DFT-r2SCAN gives CoIn$_{3}$ in P4$_{2}$/mnm (biaxial ε$_{∥}$ = -1.6%, (100) plane) a density of electronic states g(E) within roughly 0.4 eV on either side of the Fermi level of 0.394 states/eV per atom, an E(ε) − E(0) of 5.426 meV/atom and an avg. in-plane stress (+ = tension) of -2.633 GPa.

DFT-r2SCAN predicts that Fe$_{2}$PtAl$_{3}$ in P4/mmm (uniaxially strained by +2% along [100]) has a volume of 12.4 Å³/atom.

r2SCAN+D3(BJ) predicts that C6Cl2N2S4 in P21/c (at 6 GPa) has an electron effective mass of 0.86 m0.

N12 predicts that Cu$_{6}$GeO$_{8}$ in Fm$\bar{3}$m (at p = 6 GPa) has a volume of 11.8 Å³/atom.

GFN1-xTB (tight binding) gives beta1-trinickel silicide (shear strain of +1.2% between the [110] and [001] directions) an E(ε) − E(0) of 0.113 meV/atom and a shearing stress of 0.215 GPa.

DFT-PBEsol gives Co2PtAl4 in R-3m (R-3m order with 50% unlike pairs) a formation enthalpy of -0.70 eV per atom.

PET-OMAD-S (machine-learned potential) gives VCrB2 in Amm2 (+0.75% biaxial strain in the (001) plane) a volume of 8.6 Å³/atom.

SevenNet-l3i5+D3(BJ) (machine-learned potential) gives Au2Bi2O2SSe in P4mm (remark: without LO-TO splitting) a highest phonon wavenumber at q = 0 (without LO–TO splitting) of 450 cm⁻¹.